First-principles data

rev-vdW-DF2//r2SCAN+rVV10 gives the removal of one surface atom as WOCl4(g) on W(110) precovered with 0.5 ML O in threefold hollow sites (2×1), with 7.1 Cl/nm² then adsorbed (1.13 nm² cell) (remark: not checked against measurements; a rebuilt layer, which a real surface needn't reach; an upper bound) an E_removal (easiest site found, any ligands from the surface) of 5.14 eV. HSE06//r2SCAN+rVV10 predicts that the removal of one surface atom as SiCl(g) on 4H-SiC(0001) surface with every top-layer Si capped by one H, after 6.1 H per nm² are exchanged for Cl (0.98 nm² cell) (remark: not checked against measurements; an upper bound; on the hexagonally stacked one of this polytype's two terraces) has an E_removal (easiest site found, any ligands from the surface) of 9.01 eV.